Calculations on Hf2 La1 Na1 O6 (I-42m) with GGA-PBEsol (remark: doubtful) yield an electron effective mass of 1.19 m_e.
With GGA-PBEsol, we obtain for H2 O5 S1 Zn1 (P-1) (-3.6% (100) biaxial strain) an electron effective mass of 0.48 m_e.
Calculations on Cd1 Pb1 S1 Se1 (R3m) (under 2 GPa pressure) with LDA (VWN) yield an electron effective mass of 0.20 m_e.
With GLLB-SC, we obtain for GeSi7C8 (P3m1) (+1.5% uniaxial strain along [0001]) an electron effective mass of 0.37 m_e.
Calculations on Br1 Cl1 Pd1 (Cc) with rev-vdW-DF2 yield an electron effective mass of 0.65 m_e.
With GGA-PBEsol, we obtain for Cu1 S4 Sc1 Zn2 (I-42m) an electron effective mass of 0.71 m_e.
With PBEsol+D3, we obtain for ordered AlSe0.625S0.375 (P3m1) an electron effective mass of 0.64 m_e.
With LAK, we obtain for Cd3 Hg1 Se6 Zn2 (Cm) (in the unit cell of Cd3HgZn2S6) an electron effective mass of 0.14 m_e.
With WC, we obtain for silver plumbite (C2/c) (uniaxial strain ∥ [100]: -1%) an electron effective mass of 0.44 m_e.
Calculations on K1 La1 O2 (R-3m) (biaxially strained by +3.6% in the (10-10) plane, cell otherwise fixed) with GGA-PBE yield an electron effective mass of 0.48 m_e.
With LDA, we obtain for ordered SrHf0.5Ti0.5O3 (Amm2) (+3% (001) biaxial strain) (remark: doubtful: the differences between the cells may be largely numerical noise or rounding) an electron effective mass of 2.42 m_e.
Calculations on B5 In1 N6 (Cm) with rev-vdW-DF2 yield an electron effective mass of 0.64 m_e.
Calculations on Al2 Ga1 P3 (Cc) with LDA (remark: doubtful) yield an electron effective mass of 0.34 m_e.
With GGA-PBE, we obtain for ordered Mg0.5Cd0.5WO4 (P2) an electron effective mass of 2.41 m_e.
Calculations on B1 H8 Na1 O7 (P-1) (-1% (001) biaxial strain) with PBE+D3(BJ) yield an electron effective mass of 2.55 m_e.
Calculations on ordered Na0.5Li0.5VO2 (P-3m1) with GGA-PBE yield an electron effective mass of 1.31 m_e.